We ran r2SCAN on LuSe<sub>2</sub>S (#63) and found that its calculated VBM–CBM gap is 0.00 eV.
We ran r2SCAN+D4 on (NH4)2Te (Fm-3m) and found that its density is 1.88 g/cm3 and its decomposition energy ΔE<sub>d</sub> (compound minus competing phases) is -45 meV/atom.
When AlGeTe (#166) is calculated with vdW-DF3-opt2, the density is 4.45 g/cm3 and the decomposition energy ΔE<sub>d</sub> (compound minus competing phases) is -29 meV/atom.
When Hg<sub>2</sub>S<sub>3</sub>O<sub>10</sub> (#13) is calculated with HSE06, the calculated VBM–CBM gap is 4.36 eV.
When Hf(CN<sub>2</sub>)<sub>2</sub> (#58) is calculated with HSE06, the calculated minimum direct energy gap is 3.52 eV.
When defect chalcopyrite HgIn<sub>2</sub>Te<sub>4</sub> is calculated with AMSET without the carriers' screening of phonons (r2SCAN's bands fitted to HSE06's, with spin-orbit coupling), the hole mobility at 300 K (AMSET) is 98 cm²/Vs, the S (AMSET, p = 10¹⁹ cm⁻³, T = 300 K) is 182 μV K⁻¹, the p-type conductivity at p = 10¹⁹ cm⁻³ and 300 K (AMSET) is 86 S/cm, the AMSET hole mobility along the second-best axis at 300 K is 116 cm²/Vs, the hole drift mobility μ computed using AMSET at a carrier density of 10¹⁹ cm⁻³ and 300 K is 54 cm²/Vs and the hole POP scattering rate at 300 K (undoped crystal) is 46.4 per ps. In the lab, HgIn2Te4 (I-42m) shows a hole mobility of 140 cm²/(V s) (298 K, p-type, approximate).
When the molybdenum phosphide MoP (#194) is calculated with PBEsol, the logarithmic average phonon frequency ω<sub>log</sub> is 23.0 meV, the intrinsic London penetration depth is 42 nm, the intrinsic coherence length ξ<sub>0</sub> is 577 nm, the relative spread of the superconducting gap Δ<sub>k</sub> across the Fermi surface is 83 % and the product λ⟨ω²⟩ of EPC constant and mean square phonon frequency is 338 meV².
We ran r2SCAN+rVV10 on NH<sub>4</sub>SnCl<sub>3</sub> (#62) and found that its density is 2.81 g/cm3, its decomposition energy ΔE<sub>d</sub> (compound minus competing phases) is 6 meV/atom and its crystal binding energy relative to isolated atoms is 3.26 eV atom⁻¹.
We ran r2SCAN on NbVAs (Pnma) and found that its formation energy from the elements is -0.64 eV atom⁻¹.
When Li<sub>3</sub>MnOF<sub>3</sub> (#123) is calculated with r2SCAN+U, the calculated VBM–CBM gap is 2.44 eV.
We ran r2SCAN on Tb2RuPt (Fm-3m) and found that its density is 12.55 g/cm3 and its D(E<sub>F</sub>) is 0.406 per eV per atom.
When Li<sub>2</sub>CoO<sub>2</sub>F (#160) (spin-paired calculation) is calculated with r2SCAN+U, the density is 4.18 g/cm3.
We ran PBEsol, from the optical spectrum on the barium palladium silicide Ba<sub>6</sub>Pd<sub>2</sub>Si (#189) (wavelength: 633, thickness: 10) and found that its ħω_p (Drude) is 2.03 eV.
When Nb5B8Cl2 (R-3m) is calculated with r2SCAN, the formation energy from the elements is -0.87 eV atom⁻¹.
When LiHf2TiN4 (I-4m2) is calculated with PBEsol, at 300 K with vibrations, the vibrationally corrected PBEsol equilibrium volume at 300 K is 10.49 Å3/atom.
When the lead tin sulfide PbSnS<sub>2</sub> (#26) is calculated with r2SCAN+rVV10, the total magnetic moment per atom is 0.00 μB/atom.